Calculated properties

compound & symmetry & system & theory & remark & calculated E$_{g}$ [eV] & expt. \\
\hline
Fe2OF3 & Cmcm & +1% biaxial strain in the (001) plane & PBE+U & not the ground state & 0.00 & - \\
α-germanium(II) telluride & - & (0001) in-plane biaxial strain of +3% & HSE06@PBE & - & 0.54 & unstrained GeTe (R3m): optical gap 0.8 eV (crystalline, approximate absorption edge, probably Burstein-shifted above the true gap) \\
SiO$_{2}$ (silicon(IV) oxide) & C222$_{1}$ & - & hybrid DFT (HSE06) & - & 7.51 & SiO2 (phase not stated): band gap 9.0 eV (300 K) \\
Sb$_{2}$AsPF & C2/m & (001) in-plane biaxial strain of +2% & DFT (LDA) & - & 0.00 & - \\
V$_{2}$Mo$_{2}$O$_{11}$ & R$\bar{3}$m & uniaxially strained by -1% along [0001] & PBE0 & - & 2.44 & - \\
Pb$_{3}$ZrTi$_{2}$O$_{9}$ & Cmm2 & at 5 gigapascals & hybrid DFT (HSE06) & - & 3.40 & - \\
YSc$_{2}$Ga$_{2}$N$_{5}$ & R3m & - & DFT (r2SCAN) & - & 0.87 & - \\
γ-phosphorus(V) nitride & - & uniaxially strained by -1.2% along [001] & optB88-vdW & - & 2.70 & P3N5 (amorphous): optical gap 5.1 eV (film, approximate value) \\